| Formula | Symmetry | Method | Absorption cross section per unit volume of a small sphere in water from 400 to 700 nm [μm²/μm³] | Absorption cross section per unit volume of a small sphere in water from 700 to 1350 nm [μm²/μm³] |
|---|---|---|---|---|
| LaCu<sub>4</sub>As<sub>3</sub> | P4/mmm | r2SCAN | 19 | 7.6 |
| Sr<sub>3</sub>Pt<sub>3</sub>Ga<sub>8</sub> | C2/m | r2SCAN | 17 | 4.4 |
| Li<sub>6</sub>Ag<sub>5</sub>Zn | C2/m | r2SCAN | 15 | 1.8 |
| ScRuZn | Imma | r2SCAN | 15 | 4.5 |